DFT results

With PET-MAD-S 1.6 (machine-learned potential), we obtain for AgPN₂ (I-42d, No. 122) an E_form of -0.20 eV atom⁻¹.